Within r2SCAN + T-matrix and Boltzmann transport, a Li_Al center in α-Al2O3 (space group R-3c, no. 167) (defect charge -2, conc. 1E20 cm-3, w/o free-carrier scattering, directional avg.) (remark: this method missed its lab check on dopants that give free carriers; the defect's scattering is probably a little low) is found to have a κ_L (300 K, defect IFC perturbation only) of 33.0 W m⁻¹ K⁻¹.

zincblende AlN with 4.17% La cation substitution (fully relaxed, single Al46La2N48 SQS) was studied in r2SCAN+rVV10 (remark: not checked against measurements), where its cell parameter a equals 4.415 Å.

O2* on W(110) was studied in rev-vdW-DF2 (remark: some starts fell apart, so it may be short-lived), where its minimum adsorbate–surface O–W distance equals 1.83 Å and its d(O–O) in the adsorbate equals 1.28 Å.

a substitutional fluorine impurity (F_O) in an amorphous oxide of In and Zn in the atomic ratio 1:1 (O site coordinated by two Zn (1.96, 2.22 Å) and two In (2.09, 2.14 Å) in the pristine host) was studied in DD-PBE0 (remark: a learned potential made the glass; not checked against measurements; one site in one model), where its O vacancy filling energy relative to ½F2 (q = 0 empty, q = +1 filled, E_F at the CBM, negative if exothermic) equals -4.55 eV and its O vacancy filling energy relative to ½F2 (q = +2 empty, q = +1 filled, E_F at the CBM, negative if exothermic) equals -4.36 eV.